- SiO2 (amorphous, free surface OH: 1.4 nm⁻²), etch step (*O)3SiF + HCl(g) → (*O)2SiClF + *OH (HCl breaking the Si-O back bond), at the Si that starts bonded to F at 1.58, O at 1.63, O at 1.63 and O at 1.65 Å, whose 1.65 Å bond breaks, 1.45 nm² cell: HSE06-D3(BJ)//r2SCAN+rVV10 (remark: one patch of a glass that a learned potential made; one site of one small amorphous model; the surface is metastable, as it has a lower form) computed Eg of the thin slab before reaction, surface states included 6.94 eV, vacuum-aligned HOMO level of the starting slab -8.98 eV, LUMO level of the slab before the etch step (E_vac = 0) -2.03 eV
- wurtzite AlN, Fe_Al center: HSE06 (remark: this method missed its lab check on levels) ZPL for capture of a valence-band hole (initial charge state -1) 3.34 eV, lattice relaxation energy for hole capture by the -1 charge state 0.68 eV, average phonon energy ⟨ħω⟩ for hole trapping at a defect of charge -1 87 meV, S (Huang–Rhys, lower bound) for h⁺ capture at q = -1 7.9, classical hole capture barrier (q = -1) 2.58 eV, peak photon energy emitted if hole capture by the -1 charge state is radiative 2.66 eV
- gas-phase dissociation SiCpF2⁻ (rearranged) → SiCpF + F⁻: ωB97M-V//ωB97X-D3(BJ) (remark: not checked against measurements) dissociation energy (T = 0 K) 3.16 eV
- bare NiSi(010), in the setting Pnma, whose b is the shortest axis, N atom (in C3H10AlN; bonded to 3 C and Al) of reacted AlH3(NMe3) (split into C3H11AlN (on Ni and Si) and H (on Si)), coverage 0.89 per nm²: r2SCAN on r2SCAN+rVV10 geometries (remark: the thin slab distorts; the surface is metastable, as it has a lower form; other products may be lower; the hole is probably overscreened in this small cell) net Bader charge of the core-ionized nitrogen atom, core-hole charge included -1.21 e, Bader electrons gained by the adsorbate upon core-hole creation (overestimates the charge transfer) 0.50
- Cl-terminated Si(001)-(2×1), neutral In atom on Si's site, 2.36 nm² cell: rev-vdW-DF2//r2SCAN+rVV10 (remark: r2SCAN+rVV10 missed its lab check) layer-9-to-top-layer segregation energy, negative values favour segregation -0.53 eV, ΔE(9→2), negative when favorable -0.20 eV, layer-9-to-layer-3 segregation energy, inter-row position, negative values favour segregation -0.32 eV, segregation energy to the 3rd atomic layer from the 9th, under a dimer row (negative = energetically favored) 0.02 eV, E_seg(9→4), inter-row site, negative = favourable -0.25 eV, segregation energy from layer 9 to layer 4 (beneath a dimer row), negative if favorable 0.13 eV
- CH* dissociation to C* and H* on the N/Ti termination of TiN(100): harmonic transition-state theory on optB88-vdW//rev-vdW-DF2 (remark: the same calculation in rev-vdW-DF2 missed its lab check on barriers) log10 of the forward rate constant in s⁻¹ at 200 °C -0.1, log10 of the forward rate constant in s⁻¹ at 300 °C 2.3, log10 of the forward rate constant in s⁻¹ at 400 °C 4.0, log10(k_rev/s⁻¹) at 300 °C, per site at unit coverages 9.1
- gas-phase ligand exchange Pt(MeCp)(CH3)3 + Zn(C2H5)2 → Pt(C2H5)(MeCp)(CH3)2 + Zn(C2H5)(CH3): r2SCAN-D4//ωB97X-D3(BJ) (remark: not checked against measurements; a far lower saddle may exist) enthalpy barrier at 298 K with respect to the free reactants on the singlet potential energy surface 145.4 kJ mol⁻¹
- SiMe3Cl adsorbed on aminated monoclinic HfO2(001), with 3.8 bridging NH2 and 3.8 bridging OH per nm², coverage 0.95 per nm², reacted: split into SiC3H9 (on N) and Cl (on Hf), 1 Si-Cl bond opened: RPBE-D3//r2SCAN+rVV10 (remark: not checked against measurements; the surface is metastable, as it has a lower form; other products may be lower) energy change on reactive adsorption of the gas-phase molecule (negative if exothermic) -0.97 eV
- adsorbed layer of atomic iodine on MoSi2(110) (tetragonal phase, Mo/Si-terminated), 1.25 nm² cell: rev-vdW-DF2 (remark: not checked against measurements) mean energy of formation per adsorbate from I2(g) at 0.8 per nm² -1.77 eV, mean energy of formation per adsorbate from I2(g) at 1.6 per nm² -1.79 eV, mean energy of formation per adsorbate from I2(g) at 2.4 per nm² -1.79 eV, mean energy of formation per adsorbate from I2(g) at 3.2 per nm² -1.80 eV, mean energy of formation per adsorbate from I2(g) at 4.0 per nm² -1.80 eV, mean energy of formation per adsorbate from I2(g) at 4.8 per nm² -1.81 eV
- amorphous InGaZnO4 of low density (5.53 g/cm³), O atom (bonded to 3 Ga; to 3 Ga and 1 Zn without the defect; 2.98 Å from the defect) at interstitial H (charge -1; as H on metal; nearest metals Zn at 1.7 Å, In at 1.9 Å, Ga at 3.1 Å, Ga at 3.4 Å and Zn at 3.4 Å): LAK on r2SCAN geometries (remark: such values missed their lab check; a learned potential made the glass; usually not the lowest form at this charge) ¹⁷O quadrupole coupling constant (C_Q) 4.45 MHz
- reaction Al(C2H5)3(g) + RuO4(g) → RuAl(s) + 3/2 C2H4(g) + 3/2 C2H6(g) + 2 O2(g): CCSD(T) with measured sublimation enthalpies and rev-vdW-DF2's formation energy of the solid reaction enthalpy ΔH at T = 298 K 1.07 eV
- amorphous Al2O3 film surface with an areal OH density of 7.2/nm², reaction O-H* + Hf(MeCp)2Me(OMe) → O-Hf(MeCp)2(OMe)* + CH4 (Hf(MeCp)2Me(OMe) = methoxo(methyl)bis(methylcyclopentadienyl)hafnium), 2.22 nm² cell: r2SCAN+rVV10 (remark: this method missed its lab check on barriers; one patch of a glass that a learned potential made; the slab has a lower form) TS energy relative to separated reactants -0.78 eV
- Hf2Al (I4/mcm), r2SCAN structure: PBEsol + Boltzmann transport with a constant mean free path (remark: not checked against measurements) Δρ⊥/ρ0 (orbital, averaged over three axes, Bλ = 100 T·nm) 2.3 %, Δρ⊥/ρ0 (orbital, averaged over three axes, Bλ = 1000 T·nm) 49 %, relative resistivity change from orbital motion in a longitudinal magnetic field, averaged over three axes at Bℓ = 100 T nm 1.2 %, relative resistivity change from orbital motion in a longitudinal magnetic field, averaged over three axes at Bℓ = 1000 T nm 21 %
- vanadium silicide VSi2 (P6_222), exchange of a host Si atom with a neighboring Si vacancy, 2.47 Å jump with fractional vector 0.33, 0.16, 0.33: RPBE + a wind-force scattering model (remark: the same calculation in r2SCAN missed its lab check; its sign is often wrong in transition metals) wind effective valence times resistivity, K, with the current parallel to the atomic jump (negative sign for a wind force along the electron flow) -50 micro-ohm cm
- NiAl intermetallic (Pm-3m), ledge along [011] on the (100) surface terminated by the Al layer, unreconstructed, one layer high, from the vicinal (3 -1 1) surface with terraces 6.1 Å wide, second lowest-energy edge termination in PBEsol at midway chemical potentials, whose least coordinated atom is Al with 6 neighbours, stoichiometric: PBEsol (remark: the same calculation in r2SCAN+rVV10 missed its lab check) step energy per repeat unit along the edge 467 meV, step energy per unit length 115.3 meV/Å
- amorphous oxide of In and Ga in the atomic ratio 1:5, Ga atom (bonded to 4 O at 1.83 to 1.86 Å) (the highest in coupling of 3 such), defect-free, quenched sample 2: r²SCAN (remark: such values missed their lab check; a learned potential made the glass) ⁷¹Ga quadrupolar coupling constant C_Q 21.5 MHz, asymmetry parameter η of the electric field gradient tensor 0.26
- AlI2 adsorbed on CoAl(110) exposing both Al and Co atoms: rev-vdW-DF2 (remark: a bond is so stretched that an adsorbate may be little more than its pieces; some starts fell apart, so it may be short-lived) net atoms-in-molecules (AIM) charge of the adsorbate 0.40 e, work-function difference between the surface with and without the adsorbate, one adsorbate per 0.91 nm² -0.04 eV, highest harmonic wavenumber of the adsorbate 448 1/cm
- S-site Te in free-standing 1T-SnS2 single layer: r2SCAN+rVV10 + spin-orbit coupling (remark: such values missed their lab check) (2+/0) thermodynamic transition level above the valence band edge -0.03 eV, (2+/0) thermodynamic transition level below the conduction band edge 1.99 eV, CTL (+2/0) w.r.t. vacuum -7.14 eV
- one excess Cu atom in amorphous Si-rich silicon nitride (SiN) hydrogenated to 13 at.% H, mean over cells' lowest sites: PBEsol on r2SCAN geometries (remark: not checked against measurements; the glass is a bond-switching model; the guest binds to a flaw of the glass in some cells) (+/-) thermodynamic transition level above the valence band edge 1.30 eV
- β-Si3N4(0001) with 6.0 Cl and 6.0 NH per nm², band of the N-H stretch of weakly hydrogen-bonded NH bonded to two Si (9 modes per cell), 1.5 nm² cell: rev-vdW-DF2 bond length averaged over the stretching bonds 1.023 angstrom
- the reaction CoCl2* + H* → CoCl* + HCl* on Si-terminated CoSi2(111): rev-vdW-DF2 (remark: the saddle is only one stage's, and another may be higher; DFT didn't follow the whole path) Co-Cl bond length in the transition state (breaking bond) 2.92 angstrom, Cl-H separation at the saddle point for the nascent bond 1.32 angstrom, ν‡ (magnitude of the imaginary frequency, fixed slab) 44 1/cm, net atomic Bader charges summed over the adsorbate in the transition state -0.59 e, ZPE correction to the forward barrier -0.01 eV
- gaseous Zn(NCO)2⁻, doublet, anion of: bis(isocyanato)zinc: ωB97X-D3(BJ) ZPE 0.684 eV, lowest vibrational frequency in the harmonic approximation 25 1/cm, highest ν_harm 2316 1/cm
- a free-standing (101) film of 5 cation layers cut from tetragonal (P42/nmc) ZrO2, indexed on a 3.6 × 3.6 × 5.2 Å cell, with 5 H2O taken up on each face per 45 Å² cell: one-shot HSE06 on r2SCAN+rVV10 orbitals and geometries (remark: not checked against measurements; some molecules are loosely bound and turn easily; sensitive to the arrangement of H; the k-mesh can miss a band edge) ionisation energy on the higher-vacuum-level side 7.37 eV, depth of the valence band maximum below the lower of the two surface vacuum levels 6.16 eV, higher-vacuum-level-side electron affinity 1.84 eV, electron affinity of the surface with the lower vacuum level 0.63 eV, computed energy band gap (counting any surface states) 5.53 eV
- wurtzite AlN with Zn on 16.7% of the cation sites and Zr on 16.7% of the cation sites, (0001) film at +3% biaxial strain, one quasi-random Al32Zn8Zr8N48 cell: r2SCAN+rVV10 mean Born effective charge of aluminum at right angles to the c axis 2.65 e, mean Z*∥(Al), parallel to c 2.83 e, mean Born effective charge of zinc at right angles to the c axis 1.90 e, mean Z*∥(Zn), parallel to c 2.02 e, mean Born effective charge of zirconium at right angles to the c axis 3.88 e, mean Z*∥(Zr), parallel to c 4.51 e